Simulation summary

Task: estimate the r²SCAN+D3 result for alpha-nickel sulphide (remark: D3 may have made this false).
Answer: elastic constant C33 188 GPa, elastic constant C44 45.8 GPa and elastic constant C66 58.4 GPa